DFT-r2SCAN gives orthorhombic YPd<sub>3</sub>Ag<sub>2</sub> (space group Cmmm) a Drude plasma energy ħΩ_p of 4.81 eV, a root-mean-square Fermi velocity of 7.56 ×10⁵ m/s, a product of resistivity and mean free path of 16.7 ×10⁻¹⁶ Ω m², a lowest plasma frequency ω<sub>p</sub> of 4.11 eV, a largest principal plasma frequency of 5.12 eV and a figure of merit ρλ along the optimal transport axis of 14.1 ×10⁻¹⁶ Ω m².